Task: estimate the r²SCAN+U+rVV10 result for (NO2)CoNF4 in Cm.
Answer: volume 13 Å³ per atom